First-principles data

Calculations on Ti(NMe2)4 adsorbed on bare Ir(111) (coverage 0.98 per nm², intact) with vdW-DF2 yield a minimum Ti-Ir distance between adsorbate Ti and surface Ir of 2.84 angstrom.